First-principles data

Q: What does HSE06 give for near-interface O interstitial in SiO2/Si(110) (3.2 Å into the amorphous SiO2 from interface 1, bonded to 2 Si at charge 0, bonded to 1 H + 1 Si at charge -2, Fermi level at the VBM of Si, against O2 molecules) (remark: one site in one model; its rebonding leaves an atom further out short of a bond; not checked against measurements)?
A: The E_form(q = -1) is -0.33 eV.

Task: estimate the PBEsol result for the solute Mg on the (111) surface of Cu [Fm-3m] (unreconstructed, with the B step (close-packed, with a triangular microfacet), on the vicinal (332) surface with terraces 11.7 Å wide, one Mg per 7.6 Å of step) (remark: the same calculation in r2SCAN+rVV10 missed its lab check).
Answer: step binding energy (most stable step site vs. most stable terrace site, positive if the step is favored) 0.23 eV, change in step formation energy per unit length when Mg moves from a terrace site to a step site -30 meV/Å, log₁₀ of the step/terrace Boltzmann population ratio per site at 25 °C (lowest-energy site of each, dilute limit) 3.9, log₁₀ of the step/terrace Boltzmann population ratio per site at 200 °C (lowest-energy site of each, dilute limit) 2.4 and log₁₀ of the step/terrace Boltzmann population ratio per site at 400 °C (lowest-energy site of each, dilute limit) 1.7

Task: estimate the r²SCAN result for the recoil ejection of O from the surface of initially bare cubic TaN(100), then modified (N replaced by O: 1.3 per nm²) (kick along the outward normal to the O atom, which has 1 O-Ta bond to the surface and is outermost, 0.77 nm² cell at 0 K) (remark: not checked against measurements).
Answer: unrelaxed binding energy of O (cost of removal as a neutral atom, all atoms fixed) 8.78 eV

Q: What does r2SCAN+rVV10 give for a gain peak (mostly the rock of CH3 bonded to N; the lower in wavenumber of 2 such) in the infrared difference spectrum (after less before, reacting groups only, field normal to the surface, 20 cm-1 line width) of the step Hf(NEtMe)4 → Hf(NEtMe)3* + NEtMe* on p(2×2) asymmetric-dimer phase of bare Ge(100) (1.3 nm² cell) (remark: not checked against measurements; the product may have lower forms)?
A: The increase in I_IR per cell, reported as one line of the same peak amplitude is 1.7 km/mol.

Q: What does HSE06 give for substitutional Er on the Sb site (Er(Sb)) in stibnite (Sb2S3) (on the 4c site with 5 S neighbours at a mean 2.70 Å) (remark: a lower state may be missing; a further charge may be stable)?
A: The highest stable charge state is 2 e and the lowest stable defect charge state is -2 e.

Q: What does ωB97X-D3(BJ) give for gaseous ScCl3(py)⁺ (doublet, cation of: trichloro(pyridine)scandium)?
A: The shortest centre–ligand Sc–Cl bond distance is 2.234 Å, the longest Sc–Cl distance from the central atom to a ligand is 2.385 Å, the interatomic distance d(Sc-N) is 2.159 Å, the min ∠Cl-Sc-Cl is 67 degrees, the largest Cl–Sc–Cl bond angle is 127 degrees and the θ_min(Cl–Sc–N) is 110 degrees.

Q: What does PBEsol on HSE06 geometries give for Ba on Hf's site next to interstitial F in monoclinic HfO2 [P21/c] (charge 0, spin 1/2, about C1 symmetry, nucleus: O with 1 O at 1.45 Å, 2 Hf at 2.09 to 2.77 Å and 1 Ba at 2.70 Å, part of the defect, 4.78 Å from the atom with the most spin) (remark: a lower, rearranged state exists)?
A: The isotropic ¹⁷O hyperfine constant A_iso is -1.12 MHz, the ¹⁷O anisotropic hfi parameter (A∥ − a)/2 is -4.33 MHz, the ¹⁷O C_Q is -18.8 MHz and the spin-up minus spin-down electron count in the atom's Voronoi cell is 0.025 electrons.

Task: estimate the PBEsol on HSE06 geometries result for interstitial H (charge -1; 3.7 Å into the amorphous HfO2 from the SiO2/HfO2 interface nearest the channel's lower face; nearest its centre are H at 0.0 Å, Hf at 2.0 Å and Hf at 2.1 Å) in a stack of HfO2/SiO2 on Si(110) (remark: atoms' shifts narrowly missed their lab check; one small model of the interface; includes a wider rearrangement of the stack).
Answer: initial-state O 1s core-electron binding energy shift (ΔCEBE) induced by the defect on one atom lying 2.7 Å from its centre, the higher in value of 2 classes at that radius -0.04 eV, initial-state O 1s XPS shift produced by the defect at a single atomic site 2.9 Å from its center 0.04 eV, initial-state Hf 4f XPS shift produced by the defect at a single atomic site 3.0 Å from its center -0.25 eV, initial-state Hf 4f XPS shift produced by the defect at a single atomic site 3.1 Å from its center -0.06 eV, initial-state O 1s XPS shift produced by the defect at a single atomic site 3.2 Å from its center -0.44 eV and initial-state O 1s XPS shift produced by the defect at a single atomic site 3.3 Å from its center -0.17 eV